Computed values

| Crystal | Space group | Theory | Electron effective mass m* [m0] |
|---|---|---|---|
| Al$_{5}$In$_{2}$GaSb$_{4}$As$_{4}$ | P1 | r2SCAN | 0.25 |